Simulation summary

Q: What does harmonic transition-state theory on optB88-vdW//rev-vdW-DF2 give for Cl elimination from adsorbed cyclo[CH(SiCl$_2$)CHCHCHCH] to adsorbed cyclo[CH(SiCl)CHCHCHCH] plus adsorbed Cl on the Si-terminated Mo$_5$Si$_3$(110) surface (remark: the same calculation in rev-vdW-DF2 missed its lab check on barriers; the barrier may be too low, as DFT didn't follow the whole path)?
A: The log10(k$_f$/s⁻¹) at 200 °C is 8.1, the log10(k$_f$/s⁻¹) at 300 °C is 8.9, the log10(k$_f$/s⁻¹) at 400 °C is 9.5 and the base-10 logarithm of the per-site reverse rate constant in s⁻¹ at 300 °C and unit coverages is 5.8.

Task: estimate the HISS result for an O vacancy near the interface of SiO2 on the polar faces of 4H-SiC (model 3) (2.3 Å into the amorphous SiO2 from interface 2, the C face, (000-1), of 4H-SiC against SiO2, at a site bonded to 2 Si) (remark: one site in one model; a metastable level in HSE06; the same calculation in HSE06 missed its lab check).
Answer: ε(+2/+1) − E$_{VBM}$, 4H-SiC 0.26 eV